First-principles data

Q: What does r2SCAN+rVV10 give for AlBiCl4Se (I-4, no. 82) (300 K)?
A: The cutoff frequency for 50% of the phonon heat transport in 100 nm grains is 17 cm⁻¹ and the cutoff frequency for 90% of the phonon heat transport in 100 nm grains is 58 cm⁻¹.

Q: What does r2SCAN+U give for LiVO2 (C2/m) (at 300 K)?
A: The cutoff frequency for 50% of the phonon heat transport in 100 nm grains is 176 cm⁻¹ and the cutoff frequency for 90% of the phonon heat transport in 100 nm grains is 412 cm⁻¹.

Task: estimate the r2SCAN+rVV10 result for ordered ZnTe0.5Se0.5 (R3m, no. 160) (600 K).
Answer: cutoff frequency for 50% of the phonon heat transport in 100 nm grains 51 cm⁻¹ and cutoff frequency for 90% of the phonon heat transport in 100 nm grains 97 cm⁻¹

Task: estimate the r2SCAN+rVV10 result for SeSr6Te5 (C2/m, no. 12) (600 K).
Answer: cutoff frequency for 50% of the phonon heat transport in 100 nm grains 55 cm⁻¹ and cutoff frequency for 90% of the phonon heat transport in 100 nm grains 93 cm⁻¹

Task: estimate the r2SCAN meta-GGA result for Ba3O4P2Se4 (P-1, no. 2) (300 K).
Answer: cutoff frequency for 50% of the phonon heat transport in 100 nm grains 36 cm⁻¹ and cutoff frequency for 90% of the phonon heat transport in 100 nm grains 148 cm⁻¹

Q: What does r2SCAN meta-GGA give for ReSTe (F-43m, no. 216) (600 K)?
A: The cutoff frequency for 50% of the phonon heat transport in 100 nm grains is 57 cm⁻¹ and the cutoff frequency for 90% of the phonon heat transport in 100 nm grains is 112 cm⁻¹.

Task: estimate the r2SCAN meta-GGA result for AlBiO6Te (P312, no. 149) (300 K).
Answer: cutoff frequency for 50% of the phonon heat transport in 100 nm grains 105 cm⁻¹ and cutoff frequency for 90% of the phonon heat transport in 100 nm grains 355 cm⁻¹

Q: What does r2SCAN meta-GGA give for CrCu3S4 (P-43m, no. 215) (300 K)?
A: The cutoff frequency for 50% of the phonon heat transport in 100 nm grains is 51 cm⁻¹ and the cutoff frequency for 90% of the phonon heat transport in 100 nm grains is 85 cm⁻¹.